{"compound": "RbNa₂LiCl₄", "space_group": "No. 63", "method": "DFT-HSE06", "calculated band gap [eV]": 6.56}
{"compound": "Sc₂MnIr₅B₂", "space_group": "No. 127", "method": "DFT-r2SCAN", "calculated band gap [eV]": 0.00}
{"compound": "C₄H₇O₃N", "space_group": "No. 7", "method": "DFT-HSE06", "calculated band gap [eV]": 6.70}
{"compound": "Hg₃ZrSe₂F₆", "space_group": "No. 164", "method": "DFT-HSE06", "calculated band gap [eV]": 4.46}
{"compound": "Rb₃Sc₂UTe₆", "space_group": "No. 12", "method": "DFT-HSE06", "calculated band gap [eV]": 1.19}
{"compound": "RuI₂Br", "space_group": "No. 40", "method": "DFT-HSE06", "calculated band gap [eV]": 0.54}
{"compound": "CaLa2TiO6", "space_group": "P21/c", "method": "DFT-HSE06", "calculated band gap [eV]": 4.98}
{"compound": "C₆H₁₆Cl₂N₂Pd", "space_group": "No. 9", "method": "DFT-HSE06", "calculated band gap [eV]": 4.09}
{"compound": "La4BiNS2", "space_group": "Cmcm", "method": "r2SCAN+rVV10", "calculated band gap [eV]": 0.00}
{"compound": "CsKMnF₄", "space_group": "No. 107", "method": "DFT-HSE06", "calculated band gap [eV]": 4.94}
{"compound": "barium phosphinate (Ba(H₂PO₂)₂)", "space_group": "No. 68", "method": "DFT-HSE06", "calculated band gap [eV]": 6.58}
{"compound": "CoRhPt", "space_group": "No. 107", "method": "DFT-HSE06", "calculated band gap [eV]": 0.00}